Calculated properties

Crystal; Case; Theory; Remark; Standard Gibbs energy change (ΔG°, 25 °C) [kJ mol⁻¹]
the aqueous conversion of [Fe(C6H6O7)(H2O)3] (octahedral, quintet, ligand bound by 1 alcohol OH and 2 carboxyl O, protonated at carboxyl O and coordinated alcohol O) to [Fe(C6H6O7)(H2O)4] (octahedral, quintet, ligand bound by 1 alcohol OH and 1 carboxyl O, protonated at carboxyl O and coordinated alcohol O); "balanced by liquid water; ligand, in any protonation state: citrate"; ωB97M-V/SMD//B3LYP-D4 with 12 explicit outer waters and a learned potential's vibrations; "not checked against measurements; unsure by about 10 kJ/mol"; 2.0
aqueous conversion of [Ce(C6H5O7)(OH)(H2O)4] (square antiprismatic, singlet, ligand bound by 1 alcohol O and 2 carboxyl O, protonated at carboxyl O) to [Ce(C6H5O7)(OH)(H2O)4] (dodecahedral, singlet, ligand bound by 1 alcohol O and 2 carboxyl O, protonated at carboxyl O); ligand, in any protonation state: citrate; ωB97M-V/SMD//B3LYP-D4 with 12 explicit outer waters and a learned potential's vibrations; "not checked against measurements; unsure by about 10 kJ/mol"; 37.0
aqueous conversion of [Sc(C2H7O7P2)(H2O)6]²⁺ (square antiprismatic, singlet, ligand bound by 2 phosphoryl O, protonated at alcohol O and phosphoryl O ×3) to [Sc(C2H7O7P2)(H2O)7]²⁺ (square antiprismatic, singlet, ligand bound by 1 phosphoryl O, protonated at alcohol O and phosphoryl O ×3); "balanced by liquid water; ligand, in any protonation state: 1-hydroxyethane-1,1-diphosphonate"; r2SCAN-D4/SMD//B3LYP-D4 with no outer waters; not checked against measurements; 15.6
aqueous conversion of [TiF2(OH)2(H2O)2]⁻ (distorted octahedral, doublet) to [TiF2(OH)2(H2O)]⁻ (trigonal bipyramidal, doublet); water gained or lost referenced to the liquid; PBE0-D3(BJ)/SMD//B3LYP-D4 with no outer waters; not checked against measurements; -6.4
aqueous conversion of [Sc(C2O4)2(H2O)3]⁻ (pentagonal bipyramidal, singlet, ligand bound by 4 carboxyl O) to [Sc(C2O4)2(H2O)4]⁻ (dodecahedral, singlet, ligand bound by 4 carboxyl O); "balanced by liquid water; ligand, in any protonation state: oxalate"; PBE0-D3(BJ)/SMD//B3LYP-D4 with no outer waters; not checked against measurements; 26.9
aqueous conversion of [Ce(C6H12NO4)(H2O)4]²⁺ (distorted dodecahedral, doublet, ligand bound by 2 alcohol OH, 1 amine N and 1 carboxyl O, protonated at coordinated alcohol O ×2) to [Ce(C6H12NO4)(H2O)5]²⁺ (capped square antiprismatic, doublet, ligand bound by 2 alcohol OH, 1 amine N and 1 carboxyl O, protonated at coordinated alcohol O ×2); "balanced by liquid water; ligand, in any protonation state: bicinate"; ωB97M-V/SMD//B3LYP-D4 with no outer waters; not checked against measurements; -0.8
the aqueous conversion of [Zr(C2H3O2)2(H2O)4]²⁺ (dodecahedral, singlet, ligand bound by 4 carboxyl O) to [Zr(C2H3O2)2(H2O)6]²⁺ (dodecahedral, singlet, ligand bound by 2 carboxyl O); "balanced by liquid water; ligand, in any protonation state: acetate"; PBE0-D3(BJ)/SMD//B3LYP-D4 with no outer waters; not checked against measurements; 19.2
the aqueous conversion of [Zr(C3H3O4)(OH)(H2O)4]²⁺ (pentagonal bipyramidal, singlet, ligand bound by 2 carboxyl O, protonated at carboxyl O) to [Zr(C3H3O4)(OH)(H2O)5]²⁺ (dodecahedral, singlet, ligand bound by 2 carboxyl O, protonated at carboxyl O); "balanced by liquid water; ligand, in any protonation state: malonate"; ωB97M-V/SMD//B3LYP-D4 with 12 explicit outer waters and a learned potential's vibrations; "not checked against measurements; unsure by about 10 kJ/mol"; 11.0